HfZrO4 (P-4m2) | GW (G0W0@PBE) | computed smallest direct gap: 5.956 eV